Computed values

PBEsol gives cubic LiTiIrSn (F-43m) a computed band-gap energy of 0.97 eV.
LDA gives C9H9ClN2O2 (P-1) (+2.4% biaxial strain in the (001) plane) a computed band-gap energy of 2.31 eV.
HSE06+D3(BJ) gives C7H8O2Te (P-1) (at 4 GPa) a computed band-gap energy of 2.31 eV.
PBEsol gives tetragonal GeTiO3 (P4mm) (at 4 GPa) a computed band-gap energy of 1.43 eV.